crystal  symmetry  theory  lightness in the CIE L*a*b* color space  CIE 1976 a* coordinate  b* value  chroma (C*<sub>ab</sub>)
CaLaPd<sub>2</sub>P<sub>2</sub>  P6<sub>3</sub>/mmc  r2SCAN  66  4  -4  5
Ta<sub>7</sub>Ir<sub>6</sub>  R-3m  r2SCAN  79  0.00  1  1
Mg<sub>2</sub>Ni<sub>2</sub>Sn  C2/c  r2SCAN  80  2  3  3
Ti<sub>3</sub>Nb<sub>3</sub>Ge<sub>2</sub>Si  P-62m  r2SCAN  82  -2  18  18
Pd<sub>3</sub>Pt<sub>2</sub>Zn  Cmmm  r2SCAN  87  1  4  4
Sr<sub>3</sub>Pd<sub>4</sub>Al<sub>7</sub>  C2/m  r2SCAN  78  0.00  8  8
PaCo<sub>3</sub>P  I4mm  r2SCAN  82  -1  0.00  1
ScMg<sub>2</sub>Ag  I4/mmm  r2SCAN  81  2  6  6
L12 YAl<sub>3</sub>  Pm-3m  r2SCAN  83  -2  -4  4
Y<sub>2</sub>IrPd  Fm-3m  r2SCAN  78  1  16  16
ordered LaGa<sub>0.5</sub>Al<sub>0.5</sub>  P4/mmm  r2SCAN  82  -3  -4  5
ScMgZnSn  Pmmm  r2SCAN  81  -1  1  1
Sc<sub>4</sub>RhZn<sub>3</sub>  P4/mmm  r2SCAN  73  2  4  4
SrMgPdZn  R3m  r2SCAN  85  -1  9  9
Y<sub>4</sub>Rh<sub>3</sub>Ga<sub>16</sub>  P4/mmm  r2SCAN  81  1  1  1
HfNiRhZn  I-4m2  r2SCAN  75  3  3  4